First-principles data

* LaHfNbO6 in P-31c: HSE06 calculated direct band gap 5.391 eV
* pyrochlore calcium pyrotantalate: WC+SOC calculated direct band gap 2.304 eV
* ordered Zn0.5Cd0.25Hg0.25S0.75Se0.25 in Amm2, +2.25% biaxial strain in the (100) plane, other dimensions held: r2SCAN calculated direct band gap 0.781 eV
* HfRu2Ge in Fm-3m: HSE06 calculated direct band gap 0.584 eV